{"compound": "CaHf2Ir2", "space_group": "I4/mmm", "method": "EV93", "density of states within about 0.2 eV of the Fermi level [states/eV per atom]": 0.660}